Simulation summary

Q: What does AM05 give for K₂TeI₆ [Fm-3m, no. 225] (remark: without LO-TO splitting)?
A: The highest phonon wavenumber at q = 0 (without LO–TO splitting) is 168 cm⁻¹.

Q: What does PET-OMat-S (machine-learned potential) give for PdRhCo3 [Cmmm]?
A: The Hill-averaged shear modulus GH is 90.79 GPa, the Hill-averaged Young's modulus is 232.6 GPa, the highest Gamma-point phonon wavenumber of the calculated cell is 234.2 cm⁻¹, the formation energy referenced to the I4/mmm phases of Rh₂Co₃ and Pd₂Co₃ is 25.96 meV/atom, the VRH Poisson's ratio is 0.281 and the polycrystalline longitudinal sound velocity is 5.392 km s⁻¹.

Task: estimate the MS-B86bl result for B2 CuPd (under 16 GPa pressure).
Answer: N(E) within ~0.2 eV of EF 0.956 states/eV per atom and avg. Fermi velocity vF 3.315 10⁵ m/s

Task: estimate the BEEF-vdW result for InYSe₂ [R3m, no. 160].
Answer: volume 30.0 Å^3/atom